Mo3Si4Ge2 in C2, #5 was studied in HISS, where its electron effective mass m* equals 0.44 mₑ.
KBiF4 in P4/mmm, #123 was studied in r²SCAN, where its electron effective mass m* equals 0.54 mₑ.
Within N12-SX, KLiHgTe2 in I-4m2, #119 is found to have an electron effective mass m* of 0.14 mₑ.
SrBa2Br5Cl in Cm, #8 was studied in r²SCAN+rVV10 (remark: doubtful), where its electron effective mass m* equals 0.78 mₑ.
Within r²SCAN+D3(BJ), Cd2BiSbO6 in R-3, #148 is found to have an electron effective mass m* of 0.36 mₑ.
Within r²SCAN+D3(BJ), RhClIBr in C2, #5 is found to have an electron effective mass m* of 1.17 mₑ.
Within HSE06, InGa3SbAs3 in Amm2, #38 is found to have an electron effective mass m* of 0.04 mₑ.
RbLiMgSe2 in I-4m2, #119 was studied in r²SCAN, where its electron effective mass m* equals 0.25 mₑ.
Within PBEsol+U, AuRhO2 in P63/mmc, #194 is found to have an electron effective mass m* of 0.51 mₑ.
Within HSE06, SrCaBiI in R3m, #160 is found to have an electron effective mass m* of 0.19 mₑ.
Within r²SCAN, CsNaK2I4 in P2/m, #10 is found to have an electron effective mass m* of 0.35 mₑ.
ZnAlBSe4 in I-4, #82 was studied in PBEsol, where its electron effective mass m* equals 0.22 mₑ.